{"compound": "MnSiO3 (manganese metasilicate)", "space_group": "C2221, No. 20", "method": "r2SCAN+U", "maximum magnetic moment on an individual atom [μ_B]": 4.06, "saturation magnetisation μ_0M_s [T]": 0.00, "magnetic energy difference ΔE = E_other − EFM (lowest-energy other order) [meV per magnetic atom]": -40.8}
{"compound": "yttrium molybdenum oxide Y2Mo2O7", "space_group": "Fd-3m, No. 227", "method": "DFT-r2SCAN", "net magnetic moment μ [Bohr magnetons per atom]": 0.36}
{"compound": "YbHO", "space_group": "F-43m, No. 216", "method": "r2SCAN+rVV10", "maximum magnetic moment on an individual atom [μ_B]": 0.84, "saturation magnetisation μ_0M_s [T]": 0.00, "magnetic energy difference ΔE = E_other − EFM (lowest-energy other order) [meV per magnetic atom]": -7}
{"compound": "intermetallic SrZn2Al2", "space_group": "I4/mmm, No. 139", "method": "DFT-r2SCAN", "formation energy per atom [eV per atom]": -0.33}